Computed values

crystal & system & functional & remark & result \\
\hline
gas-phase dissociative electron attachment e⁻ + WCl5(SMe2) → WCl5⁻ + Me2S & - & r²SCAN-D4//ωB97X-D3(BJ) & not checked against measurements & reaction threshold energy from thermochemistry at 0 K -2.16 eV \\
AlMe2Cl adsorbed on β-Si3N4(0001) with 6.0 Si-H and 6.0 NH per nm² & molecular adsorption, coverage 0.67 nm⁻² & RPA@PBEsol//r²SCAN+rVV10 & not checked against measurements; counts from the monomer, though the vapour can be largely dimers & energy of adsorption, negative when adsorption is favorable -0.94 eV \\